DFT results

* cubic Al (space group No. 225), decohesion at a (111) layer of beryllium atoms substituting for aluminum, 1 Be per 4 primitive in-plane unit cells (planar density 3.63 × 10¹⁴ cm⁻²), electrically neutral cell, fracture plane between layers initially 2.30 Å apart: PBEsol on rescaled r2SCAN geometries (remark: not checked against measurements) relaxed cleavage energy (sum over both faces) 2.05 J m⁻²